DFT results

formula & space group & system & theory & remark & result \\
\hline
tantalum disulfide & R-3m, no. 166 & [11-20], [0001] shear strain component = +2.25% & r2SCAN+D3(BJ) & - & DOS within ~0.2 eV of E_F 0.503 states/eV per atom; mean Fermi velocity ⟨v_F⟩ 5.324 10⁵ m/s; ΔE vs. the undeformed cell 0.298 meV atom⁻¹; shear stress 0.205 GPa \\
Ta5W4Mo intermetallic & P4/mmm, no. 123 & - & HSE06 & - & DOS within ~0.2 eV of E_F 0.620 states/eV per atom \\
LaPtPdIn2 intermetallic & P4/nmm, no. 129 & [110], [001] shear strain component = +2.25% & PBEsol & doubtful & DOS within ~0.2 eV of E_F 0.683 states/eV per atom; shear stress 0.650 GPa \\
CaMg2Ag4 & I4/mmm & on the lattice of BaMg2Ag4 & WC & doubtful & DOS within ~0.2 eV of E_F 0.352 states/eV per atom \\
PtCd2SSe2 & P-3m1, no. 164 & - & r²SCAN & - & DOS within ~0.2 eV of E_F 0.325 states/eV per atom \\
barium gallium bismuth antimonide Ba6GaBiSb & P-6, no. 174 & - & r2SCAN+D3(BJ) & - & DOS within ~0.2 eV of E_F 1.003 states/eV per atom \\
titanium tungsten carbide Ti3W3C4 & P3m1, no. 156 & - & HSE03 & - & DOS within ~0.2 eV of E_F 0.535 states/eV per atom \\
Pt2Ga5 intermetallic & R-3m, no. 166 & - & HISS+SOC & - & DOS within ~0.2 eV of E_F 0.293 states/eV per atom \\
Hf3S4Te2 & P-3m1 & - & rev-vdW-DF2 & - & DOS within ~0.2 eV of E_F 0.263 states/eV per atom \\
Au6Ga intermetallic & R-3, no. 148 & - & PBEsol & - & DOS within ~0.2 eV of E_F 0.295 states/eV per atom \\
MgAg2Cd intermetallic & P4/mmm, no. 123 & - & r²SCAN & - & DOS within ~0.2 eV of E_F 0.262 states/eV per atom \\
RhNiCuIn2 intermetallic & P3m1, no. 156 & P = 3 GPa & PBEsol & - & DOS within ~0.2 eV of E_F 0.535 states/eV per atom \\